compound; system; theory; La 6s share of the orbital emptied by vertical ionization [%]; La 5d share of the orbital emptied by vertical ionization [%]; share of the orbital emptied by vertical ionization that lies outside the free atoms' occupied shells [%]; root-mean-square radius of the orbital emptied by vertical ionization [Å]
gaseous La(OMe)2; name: dimethoxolanthanum; ωB97M-V//ωB97X-D3(BJ); 70; 20; 10; 2.4